Crystal & System & Theory & Remark & Lower bound on log10(r$_{uptake}$ on W(110) / r$_{uptake}$ on Si$_{3}$N$_{4}$) at 150 °C & Lower bound on log10(r$_{uptake}$ on W(110) / r$_{uptake}$ on Si$_{3}$N$_{4}$) at 250 °C & Lower bound on log10(r$_{uptake}$ on W(110) / r$_{uptake}$ on Si$_{3}$N$_{4}$) at 350 °C & Maximum log10 ratio of uptake rates, W(110) over Si$_{3}$N$_{4}$, at 150 °C (upper bound) & Maximum log10 ratio of uptake rates, W(110) over Si$_{3}$N$_{4}$, at 250 °C (upper bound) & Maximum log10 ratio of uptake rates, W(110) over Si$_{3}$N$_{4}$, at 350 °C (upper bound) \\
\hline
bare W(110) vs. amorphous Si$_{3}$N$_{4}$ (4.3 nm⁻² NH$_{2}$, 4.3 nm⁻² NH) & initial uptake of HfCl4 after the inhibitor dichlorodimethylsilane (100 Pa; a full layer wherever it stays), precursor supplied at 10 Pa & transition-state theory on r²SCAN+rVV10 (no better than guessing on published processes) & this method missed its lab check on sticking probabilities; first steps on ideal surfaces, not a film's selectivity; one patch of a glass that a learned potential made; the limits are for a further step that takes 1 s or no time; the slab has a lower form; this approach missed its lab check on selectivity; uptake on W(110) is rough & 6.1 & 2.7 & 0.5 & 14.4 & 12.9 & 11.8 \\